Computed values

GGA-PBE run on MgGeN2 (space group P21/c) finished: effective mass of electrons = 0.24 m0
MACE-MPA-0 (machine-learned potential) run on HfZrTi2N4 (space group Cmme) finished: S-wave velocity of the polycrystalline material = 4.025 km/s, ΘD (elastic) = 603.0 K